{"compound": "α-cristobalite SiO2(101) with 4.9 single silanols per nm²", "system": "Cl atom (in Cl2H2NV; bonded to V; one of 2 alike) of the adsorbed product of the step O-VCl3* + NH3 → O-VCl2(NH2)* + HCl (earlier: VCl4 binds at O-H and loses Cl as HCl), coverage 0.61 per nm²", "method": "r²SCAN ΔSCF on r²SCAN+rVV10 geometries", "remark": "not checked against measurements; the product may have lower forms", "core-level Cl 2p3/2 binding-energy shift (relative to Cl bonded to H in gaseous HCl) [eV]": -2.50, "initial-state part of the Cl 2p3/2 shift (relative to Cl bonded to H in gaseous HCl) [eV]": -0.24, "final-state (screening) part of the Cl 2p3/2 shift (relative to Cl bonded to H in gaseous HCl) [eV]": -2.26}
{"compound": "Zr–O bond rupture upon HF2⁻ attack on the Zr-silicate model compound ZrF3-OSi(OH)3 in aqueous media", "system": "3 additional explicit water molecules, 1 M etchant, pathway in which the metal first binds the incoming group", "method": "r²SCAN-D4/SMD//B3LYP-D4", "remark": "this method missed its lab check; the metal has fewer neighbors than in many solids, so may react far more easily than its film; the metal may hold too few waters; ωB97M-V's barriers on metals are below measured ones; forms with a further bridge, which can be much lower, were left out", "Gibbs energy barrier at 25 °C (largest rise from the reactants or any minimum reached first) [kJ/mol]": 37.8, "log10 of the Eyring rate per bond in s⁻¹ (25 °C, 1 mol/L of etchant)": 6.2}
{"compound": "a-InGaO (In:Ga = 3:1)", "system": "Ga atom (bonded to 6 O; 3.39 Å from the defect) at an O vacancy (charge +2; the missing O was bonded to 4 In; nearest metals In at 2.5 Å, In at 2.6 Å, In at 2.7 Å, In at 2.8 Å and Ga at 2.9 Å)", "method": "r2SCAN", "remark": "such values missed their lab check; a learned potential made the glass", "quadrupole coupling C_Q of ⁷¹Ga [MHz]": 12.1, "field-gradient asymmetry η": 0.43}
{"compound": "α-gallium(III) oxide", "space_group": "R-3c", "system": "silver interstitial", "method": "DD-RSH-CAM", "remark": "a lower state may be missing; the carriers may be the host's own; a charge may not be stable; the guest may have taken a host atom's site; this method missed its lab check", "highest stable charge [e]": 5}
{"compound": "substrate-free single-layer h-BN", "system": "one impact of a neutral 50 eV Ar atom, incident at 30° from the normal, on a line that passes 1.01 Å from N at the top and 0.24 Å from B at the top, slab at 0 K, at the moment of the greatest force on the projectile", "method": "r2SCAN", "remark": "not checked against measurements; one trajectory, not a mean", "potential energy (relative to the slab at rest and the projectile far away) [eV]": 16.86}
{"compound": "removal of NiPr2 from gaseous TaCl4(NiPr2) to leave TaCl4", "method": "B2GP-PLYP-D3(BJ)//ωB97X-D3(BJ)", "remark": "not checked against measurements", "bond dissociation energy at 0 K [eV]": 3.58}
{"compound": "RuTi", "space_group": "Pm-3m", "system": "calcium-for-ruthenium substitution", "method": "optB86b-vdW on r²SCAN geometries", "remark": "not checked against measurements; may not be converged with the cell's size", "solution energy (against bulk Ca and bulk Ru) [eV]": 4.41}
{"compound": "Ru(0001) (clean)", "system": "band of the rock of CH3 bonded to N (mixed with the antisymmetric N-C stretch of CH3 bonded to N; the 2nd highest in wavenumber of 4 such; 10 modes per cell) at the reacting site after the step Hf(NMe2)4 → Hf(NMe2)3* + NMe2*, cell area 1.0 nm²", "method": "r²SCAN+rVV10", "remark": "not checked against measurements; the product may have lower forms", "infrared intensity (per cell, field normal to the surface) [km/mol]": 2.9}
{"compound": "a-In–Ga–Zn–O with cation ratio In:Ga:Zn = 2:3:1", "system": "H atom (neighbours Ga at 1.67 Å (which has 4 O), In at 1.88 Å (4 O); nearest O at 2.36 and 2.43 Å) at interstitial H (charge -1; as H on metal; nearest metals Ga at 1.7 Å, In at 1.9 Å, Ga at 2.8 Å, Ga at 3.0 Å and Ga at 3.0 Å)", "method": "LAK on r²SCAN geometries", "remark": "such values missed their lab check, which had only other elements; a learned potential made the glass; usually not the lowest form at this charge", "quadrupole coupling C_Q of ²H [MHz]": 0.072, "field-gradient asymmetry η": 0.33}
{"compound": "tantalum mononitride (TaN)", "space_group": "P-6m2", "system": "In_i diffusion", "method": "r2SCAN", "Bader charge of In (in the lowest state) [e]": -0.26, "magnetic moment of In (in the lowest state) [μB]": 0, "relaxation volume (in the lowest state) [Å³]": 38.8, "shortest In-N distance (in the lowest state) [Å]": 2.09, "shortest In-Ta distance (in the lowest state) [Å]": 2.36}
{"compound": "magnesia (MgO)", "system": "lithium-for-magnesium substitution complexed with a sodium-for-magnesium substitution, charge 0, spin 1, about C2v symmetry, nucleus: Na with 6 O at 2.20 to 2.27 Å, part of the defect, 2.27 Å from the atom with the most spin", "method": "PBEsol on HSE06 geometries", "remark": "HSE06, which gave the structure, may spread the hole too far", "quadrupole coupling eQVzz/h of ²³Na [MHz]": -1.40, "net spin on the atom (in its Voronoi cell) [electrons]": -0.001}
{"compound": "FE Hf0.5Zr0.5O2(111) (Pca2_1) between (111)-oriented platinum plates with no voltage across them", "system": "6 cation planes thick, ordered alloy, fcc Pt strained to fit the film, abrupt single-domain model, polarization counted from cubic fluorite, with 1/2 H added for each outermost cation at its top interface, polarized toward the top interface", "method": "RPBE on r²SCAN+rVV10 geometries", "remark": "not checked against measurements; an electrode reconstructed", "out-of-plane electric field in the film (negative if it opposes the polarization) [MV/cm]": -1.4}